DFT results

ClCuIO2Sr2 [I4mm], (100) surface plane, 4.0 Å film | HISS (remark: doubtful: it includes the strain energy of another functional's geometry) | surface energy 0.64 J/m²
Au2Cu [I4/mmm], (001) surface, 22.9 Å film | EAM (force field) | surface energy 1.15 J/m²
Cu5Rh [P4/mmm], (110) surface plane, 11.0 Å film | PET-MAD-S 1.6 (machine-learned potential) | surface energy 1.83 J/m²
Ge2IrLa [Cmcm], (001) surface plane, 4.4 Å film | HSE06 (remark: doubtful: it includes the strain energy of another functional's geometry) | surface energy 1.14 J/m²
N3Ti2Zr2 [C2/m], (001) surface plane, 5.1 Å film | HSE06 (remark: doubtful: it includes the strain energy of another functional's geometry) | surface energy 2.16 J/m²
CaRuRhC2 [I-4m2], (100) surface, 7.4 Å film | r2SCAN | surface energy 1.43 J/m²
AsCuSe [Pnma], (100) surface plane, 5.8 Å film | r2SCAN | surface energy 0.38 J/m²
TaNbW2 [Fm-3m], (110) surface, 11.3 Å film | r2SCAN | surface energy 2.99 J/m²